Simulation summary

The reaction [C6H5S]* + HfCp(NMe2)3 → NMe2* + [C6H5S]Hf(C5H5)(NMe2)2 (HfCp(NMe2)3 = (cyclopentadienyl)tris(dimethylamido)hafnium) at a full inhibitor layer of benzenethiol (bound by PhSH + OH* → C6H5S* + H2O; 4.2 per nm²), less one molecule per cell, on amorphous HfO₂ surface bearing 6.7 OH groups per nm² (1.19 nm² cell, gas at 10 Pa) was studied in transition-state theory on optB88-vdW//r2SCAN+rVV10 (remark: not checked against measurements; from a constrained structure, not a true saddle; one patch of a glass that a learned potential made; with estimated vibrations), where its log10 of the net rate per site in s⁻¹ at 150 °C, ignoring competing reactions equals -13.6, its log10 of the net rate per site in s⁻¹ at 250 °C, ignoring competing reactions equals -12.4 and its log10 of the net rate per site in s⁻¹ at 350 °C, ignoring competing reactions equals -11.6. Within transition-state theory on HSE06-D3(BJ)//r2SCAN+rVV10, the reaction Mo(CO)6 → Mo(CO)5* + CO at a full inhibitor layer of methanesulfonic acid (bound by MeSO3H + OH* → CH3SO3* + H2O; 3.4 per nm²) on amorphous SiO₂ surface bearing 4.1 OH groups per nm² (1.45 nm² cell, gas at 10 Pa) (remark: not checked against measurements; one patch of a glass that a learned potential made; the slab has a lower form; with estimated vibrations) is found to have a log10 of the net rate per site in s⁻¹ at 150 °C, ignoring competing reactions of -17.5, a log10 of the net rate per site in s⁻¹ at 250 °C, ignoring competing reactions of -14.2 and a log10 of the net rate per site in s⁻¹ at 350 °C, ignoring competing reactions of -12.0.